Simulation summary

According to r2SCAN, Br-doped wurtzite CdS (P6₃mc) with 6.25% of the S sites replaced by Br (1.2×10²¹ cm⁻³) (periodic array of neutral dopants, at the undoped r2SCAN+rVV10 lattice) (remark: not checked against measurements) has a mean linear lattice strain if the cell were freed of 0.822 %, a lattice strain along c if the cell were freed of 1.086 %, a lattice strain perpendicular to c if the cell were freed of 0.689 %, a linear lattice strain per dopant density of 6.58 Å³ and a calculated change in the band gap from the dopants' lattice strain alone of -0.068 eV.
According to B3LYP-D4/C-PCM, the first intermediate in the aqueous cleavage of the Si-F bond of Si(OH)3-F by water (4 further explicit waters, in pure water, associative path; at this point: adduct) has a Si-F distance (bond to the leaving group) of 1.713 Å.
According to HSE06 on r2SCAN geometries, an In atom (with a share of the trapped electrons; neighbours O at 2.20, 2.28, 2.29, 2.30 and 2.47 Å; nearest metal Zn at 2.68 Å; 2.16 Å from the defect) at an O vacancy holding one H (charge -1; as H on metal; the missing O was bonded to 1 In and 3 Zn; nearest metals Zn at 1.9 Å, Zn at 2.0 Å, Zn at 2.1 Å, In at 2.2 Å and Zn at 3.1 Å) in amorphous oxide of In and Zn in the atomic ratio 1:3 (remark: such values missed their lab check, which had only other elements; a learned potential made the glass; it may ionize in a larger cell; metals trap two of the electrons, and in HSE06 such forms are almost never as stable as charge +1) has a quadrupole coupling C_Q of ¹¹⁵In of -268 MHz and a field-gradient asymmetry η of 0.55.
At the LDA level, polar orthorhombic HfO2 (space group 29) with cation-site Sr at 6.25% and compensating O vacancies on 3.12% of the O sublattice ((111) film at -2% biaxial strain, one quasi-random Hf30Sr2O62 cell, lowest unconstrained path found for polarization reversal in 32 formula units) (remark: not checked against measurements; the path passes a structure below both polar states) shows a switching barrier of 20.9 meV per formula unit.
At the ωB97M-V/SMD//B3LYP-D4 with no outer waters level, aqueous-phase [Ge(H2PO4)(H2O)3]+ (seesaw, singlet, ligand bound by 1 phosphoryl O, protonated at phosphoryl O ×2; ligand, in any protonation state: phosphate) shows a Wiberg bond order from Ge to the ligand's phosphoryl O of 0.65, a lowest Wiberg bond order from Ge to water of 0.14 and a highest Wiberg bond order from Ge to water of 0.48.
According to CCSD(T)//ωB97X-D3(BJ), the gas-phase dissociative ionization e⁻ + 4-MeOC6H4NH2 → C6H6NO (SMILES Nc1ccc([O])cc1) + CH3⁺ + 2 e⁻ (parent molecule: 4-methoxyaniline) has a thermochemical threshold energy at 0 K of 12.26 eV.
At the r2SCAN+rVV10 level, one triplet O2 molecule in amorphous SiOₓ with x = 1.5 (modelled as Si44O66) (at one cell's lowest site, centred 2.99 Å from the nearest atom of the undisturbed glass, closest contact O to O 2.99 Å, at rest) (remark: the glass is a bond-switching model; the search can miss sites where the gas takes an electron or reacts) shows a harmonic wavenumber of the guest with the glass held still (highest mode) of 1630 cm-1, a harmonic wavenumber of the guest with the glass held still (2nd highest mode) of 110 cm-1, a harmonic wavenumber of the guest with the glass held still (3rd highest mode) of 80 cm-1, a harmonic wavenumber of the guest with the glass held still (4th highest mode) of 70 cm-1 and a harmonic wavenumber of the guest with the glass held still (5th highest mode) of 60 cm-1.
At the HSE06 level, H_i in the interfacial region of Si2N2O on Si(001) (8.4 Å into the Si from interface 1, bonded to 2 Si at charge +1, bonded to 1 Si at charge -1, Fermi level at the VBM of Si, against H2 molecules) (remark: one site in one model; not checked against measurements) shows a formation energy (charge +1) of 0.81 eV, a formation energy (charge 0) of 1.79 eV and a formation energy (charge -1) of 2.48 eV.
According to HSE06, a regular Si-Si bond with added 2 F near the interface of SiO2 on Si0.5Ge0.5(001) strained to Si (1.6 Å into the Si0.5Ge0.5 from interface 1) (remark: one site in one model) has a net spin moment (charge state +1) of 1 μB and a largest Hirshfeld spin of one atom, on Ge (charge state +1) of 0.52 μB.
At the r2SCAN on HSE06 geometries level, the H_i–Mg_Ti complex in antiferrodistortive STO (charge 0, spin 1/2, about C1 symmetry, nucleus: O with 1 Ti at 2.02 Å, 1 Mg at 2.05 Å and 3 Sr at 2.77 to 2.81 Å, with the most spin) (remark: this charge is never the stable one; some of the distortion may be the host's own) shows a quadrupole coupling eQVzz/h of ¹⁷O of -10.6 MHz and a net spin on the atom (in its Voronoi cell) of 0.601 electrons.
According to r2SCAN+rVV10, a C atom (bonded to 3 H and Al) of intact adsorbed AlMe2Cl on F/AlN(0001) at θ = 0.75 F per surface Al (coverage 1.00 per nm²) (remark: the slab has an unscreened polarization field; at best metastable, as a reacted form is lower; a bond of the surface opens) has a bond length C-H of 1.09 Å, a bond length C-Al of 1.91 Å and a height above the adsorbate-free surface's top heavy atom of 2.8 Å.
According to r2SCAN+rVV10, the etch step (*O)2Si(OH)2 + H2O(g) → (*O)Si(OH)3 + *OH (H2O breaking the Si-O back bond; once the site has reacted with 1 H2O) on amorphous SiO2 with 1.4 × 10¹⁴ free OH groups/cm² (at the Si that starts bonded to O at 1.61, O at 1.62, O at 1.63 and O at 1.63 Å, whose 1.63 Å bond breaks, 1.45 nm² cell) (remark: one patch of a glass that a learned potential made; one site of one small amorphous model; the surface is metastable, as it has a lower form) has a change in the cell's outward dipole (with the products adsorbed, from the surface before the step) of -0.09 e Å.
At the r2SCAN level, S on O's site in α-quartz GeO2 in P3121 (net spin 0 μB at charge +2 and 1 μB at charge +1, in a metastable form at charge +1) (remark: it has rearranged away from the named sites; the same atoms are lower as another defect) shows a mass-weighted displacement ΔQ between the charge states (+2/+1) of 7.89 amu^½ Å and a largest displacement of an atom between the charge states (+2/+1) of 0.47 Å.
According to PBEsol, O/anatase TiO2(101) (single adatom, bare surface) (remark: the same calculation in r2SCAN+rVV10 missed its lab check on barriers) has a hopping diffusion barrier in the second easiest direction of 1.410 eV.
According to r2SCAN, an O atom (bonded to 3 Ga; 2.75 Å from the defect) at an O vacancy with one H 3.0 Å away (charge -1; as H on metal; the missing O was bonded to 3 Ga; the metals nearest to the vacant site are Ga at 1.5 Å, Ga at 1.8 Å, Ga at 2.3 Å, Ga at 3.2 Å and Ga at 3.5 Å) in amorphous-phase Ga2O3 (remark: not checked against measurements; a learned potential made the glass; metals trap two of the electrons; without the cell's charged background, about 0.2 eV higher per unit of positive charge; with the core hole its sign may differ) has an initial-state O 1s binding-energy shift (relative to its element's mean in the defect-free film) of 0.34 eV and an initial-state O 1s binding-energy shift (relative to the same atom without the defect) of 0.57 eV.
At the r2SCAN level, Bi at the Σ7 (321)[-111] symmetric tilt grain boundary in bcc Mo (substituting for Mo 2.0 Å from the boundary plane, one solute atom per 0.93 nm²) (remark: this method missed its lab check) shows a segregation energy from a substitutional site in bulk Mo (negative if bound) of -0.79 eV.
According to PBEsol, (Sr, Sn) co-doped layered hexagonal GaN with 12.5% Sr and 12.5% Sn on the cation sites, layers held flat (stress-free, one quasi-random Ga36Sr6Sn6N48 cell) (remark: not checked against measurements) has an energy relative to the wurtzite phase of 357.5 meV per formula unit.
According to ωB97X-D3(BJ), the gas-phase reaction SiH(CH3)2(OCH3) + CH3OH → SiH(CH3)(OCH3)2 + CH4 has an activation entropy at 298 K and 1 bar (from separated reactants, singlet path) of -178.3 J/(mol K) and a zero-point contribution to the activation enthalpy (from separated reactants, singlet path) of -3.1 kJ/mol.
At the binary-encounter-Bethe (BEB) theory on G0W0 levels//ωB97X-D3(BJ) level, gaseous GeH(NMe2)2 (name: bis(dimethylamido)hydridogermanium) (remark: not checked against measurements) shows a total electron-impact ionization cross section at 8 eV of 0.162 Å², a total electron-impact ionization cross section at 10 eV of 0.873 Å², a total electron-impact ionization cross section at 12 eV of 1.84 Å², a total electron-impact ionization cross section at 15 eV of 3.98 Å², a total electron-impact ionization cross section at 20 eV of 8.78 Å² and a total electron-impact ionization cross section at 30 eV of 15.6 Å².
At the DD-PBE0 on r2SCAN geometries level, an Ir atom inserted into amorphous Ta3N5 (mean over cells' lowest sites) (remark: not checked against measurements; a learned potential made the glass) shows a transition level above valence band (+3/+1) of 1.25 eV.
At the r2SCAN+rVV10 level, a bilayer of α-In2Se3-type In2S3 (fourfold side up) on α-In2Se3-type In2S3 (fourfold side down) sliding from AbBcA BaCcB to AbBcA CbAaC stacking (at +4% biaxial strain, sites lettered from the bottom, anions in capitals) (remark: not checked against measurements) shows a lattice constant (fixed at the lone layer's with this strain) of 4.022 Å, a magnitude of the electrostatic potential step across a lone α-In2Se3-type In2S3 layer on this lattice of 1.552 V, a change in the electrostatic potential step (vacuum above minus below) of 53.8 mV, a switchable 2D polarization (half the magnitude of the change in the vertical dipole per area) of 0.238 pC/m, an interlayer binding energy of 16.58 meV/Å² and a peak interlayer shear stress of 463 MPa.
At the harmonic transition-state theory on r2SCAN+rVV10//rev-vdW-DF2 level, the dissociation of adsorbed MoNBr3 into adsorbed MoBr3 and N on Mo/N-terminated β-Mo2N(001) (remark: the same calculation in rev-vdW-DF2 missed its lab check on barriers; the barrier may be far too high, as the path may not begin at the reactant's lowest pose; a reactant or product has no intact minimum; further bonds break past the saddle) shows a log10 of the forward rate constant in s⁻¹ (200 °C) of -1.0, a log10 of the forward rate constant in s⁻¹ (300 °C) of 1.4 and a log10 of the forward rate constant in s⁻¹ (400 °C) of 3.1.
According to DD-PBE0, V_O in a-In-Mg-Zn-O (In:Mg:Zn = 3:1:2) (mean over sites, Fermi level at the conduction band minimum, against ½O2) (remark: a learned potential made the glass; not checked against measurements) has a formation energy (charge +2) of 3.16 eV.
At the HSE06-D3(BJ)//r2SCAN+rVV10 level, the reaction Ga(C2H5)2* → GaC2H5* + H* + C2H4(g) (β-hydride elimination; the group's β H atom goes to a surface Ge atom that is three or more bonds from its site) at the two atoms of one dimer (Ge-Ga(C2H5)2 and Ge-H) on otherwise clean Si(001)-2×1 with a top layer of Ge (2.36 nm² cell) (remark: not checked against measurements; the surface rearranged as it relaxed) shows an activation barrier of 1.00 eV and a reverse barrier (from the adsorbed products) of 0.74 eV.